Simulation summary

* orthorhombic MoSi4Ti2V in Pmm2, orthorhombic, +3% isotropic strain within the (010) plane: LDA (VWN) calculated band gap 0.00 eV
* monoclinic GaN6Sc5 in C2/m, monoclinic: PBE0+D3(BJ)-ATM calculated band gap 2.04 eV
* orthorhombic lead(II) zirconate in Amm2, orthorhombic: PW91 calculated band gap 2.70 eV
* cubic perovskite calcium metastannate in Pm-3m, cubic: PBE0 calculated band gap 4.21 eV; vs expt.: CaSnO3 (orthorhombic perovskite): band gap = 4.4 eV
* rhombohedral lithium gallium disulfide in R-3m, rhombohedral: RPBE calculated band gap 1.36 eV; vs expt.: LiGaS2 (Pna21): band gap = 4.15 eV
* trigonal SeTeZn2 in P3m1, trigonal: GW (G₀W₀@PBE) calculated band gap 1.51 eV; vs expt.: ZnSe0.5Te0.5 (alloy, F-43m): band gap = 2.12 eV
* BiSbSeTe2, two-dimensional (2D) nanosheet: HSE calculated band gap 1.10 eV
* tetragonal BaHf2O6Sr in P4/mmm, tetragonal, lattice fixed to that of BaSrTi2O6: PBE0 calculated band gap 6.12 eV
* Zn2SSe in P-4m2: GLLB-SC calculated band gap 2.63 eV
* Hf2GeTiO8 in Pmm2: GGA-PBEsol calculated band gap 1.42 eV
* tetragonal Al3CoCu in I4mm, tetragonal, +2% isotropic strain within the (001) plane: GGA-PBEsol calculated band gap 0.00 eV
* Mg2TiO4 in P4122, -1.5% biaxial strain in the (001) plane: GGA-PBE calculated band gap 3.59 eV
* monoclinic GePd2Si in P2_1, monoclinic, under uniaxial strain of -3% in the [010] direction, other dimensions fixed: r²SCAN (remark: doubtful: it relaxed to a cell whose proportions differ from the given one's by over 8%) calculated band gap 0.00 eV
* Li2TaNbO6 in R3: PW91 calculated band gap 3.54 eV
* tetrataenite (FeNi), -1% isotropic strain within the (001) plane: GGA-PBE calculated band gap 0.00 eV
* tetragonal CuO6Sn5 in P4mm, tetragonal: BLYP calculated band gap 0.00 eV